Calculated properties

At the r2SCAN meta-GGA level, RbGaPH [P3m1, no. 156] shows a second-order elastic constant C11 of 99.9 GPa, a second-order elastic constant C12 of 25.5 GPa, a second-order elastic constant C13 of 20.8 GPa, a second-order elastic constant C33 of 48.2 GPa, a second-order elastic constant C44 of 26.0 GPa and a second-order elastic constant C14 of -15.1 GPa.
According to HSE06 hybrid DFT, CsCaTiF6 [C2/m] has a computed electronic band gap of 3.3 eV.
According to r2SCAN meta-GGA, La2RuPt3Ge4 [P-4m2, no. 115] has a resistivity–mean free path product along the worst axis of 136 ×10⁻¹⁶ Ω m².
At the r2SCAN+rVV10 level, Tl2TiCl5F [I4mm, no. 107] shows an ab-plane hole mass of 0.89 m_0 and a hole mass parallel to the c-axis of 0.51 m_0.
At the r2SCAN+U level, FeTi2O5 [C2/c] shows a mean combined spin moment of each Fe atom and the polarization it induces of 4 μ_B.
According to r2SCAN meta-GGA, Ca2Ag3Au4 [Fmmm, no. 69] has a density of electronic states at εF of 0.30 per eV per atom.
According to r2SCAN meta-GGA, CaYGa4 [I-4m2, no. 119] has a 3d-projected local density of states at the Fermi level per eV per calcium atom of 0.41, a 4d-projected local density of states at the Fermi level per eV per yttrium atom of 0.93, a 4s-projected local density of states at the Fermi level per eV per gallium atom of 0.017 and a 4p-projected local density of states at the Fermi level per eV per gallium atom of 0.34.
At the r2SCAN meta-GGA level, YScCS [P63mc, no. 186] shows a mean Y Bader volume of 13.9 Å³, a mean Sc Bader volume of 10.2 Å³, a mean C Bader volume of 19.6 Å³ and a mean S Bader volume of 25.4 Å³.
According to r2SCAN meta-GGA, V2Ru5Si [Pbam, no. 55] has a magnetic moment per atom of 0.0 Bohr magnetons per atom.
At the r2SCAN+rVV10 level, MgMnTe2 [R3m] shows a magnetic moment per atom of 0.0 Bohr magnetons per atom.
At the r2SCAN+rVV10 level, YTe5 [Cmcm, no. 63] shows a 4d-projected local density of states at the Fermi level per eV per yttrium atom of 0.16, a 5s-projected local density of states at the Fermi level per eV per tellurium atom of 0.008 and a 5p-projected local density of states at the Fermi level per eV per tellurium atom of 0.29.
According to r2SCAN+U, LuNi2O4 [Fd-3m, no. 227] has a computed energy gap Eg in the insulating spin channel of 4.09 eV.
At the r2SCAN meta-GGA level, ScTiS [P4/nmm, no. 129] shows a mean Sc Bader volume of 11.3 Å³, a mean Ti Bader volume of 20.0 Å³ and a mean S Bader volume of 23.2 Å³.
According to r2SCAN meta-GGA, CaAgGaF6 [P-31c, no. 163] has an average Bader charge of Ag of 0.82 e, an average Bader charge of Ca of 1.70 e, an average Bader charge of Ga of 2.19 e and an average Bader charge of F of -0.78 e.
At the r2SCAN shifted to the HSE06 gap level, RbMnPaN3 [P21/m, no. 11] shows a computed absorption onset relative to the band gap of 0.00 eV, a threshold energy for direct absorption of 10 per micrometer of 2.51 eV, an absorption coefficient at 589 nm from direct transitions of 0.00 per μm and a limiting efficiency of a 0.5-micrometre-thick solar cell based on the direct absorption spectrum of 12.7 %.
At the r2SCAN meta-GGA level, Pu3BiH3 [Pm-3n] shows a V/N of 19 Å3/atom.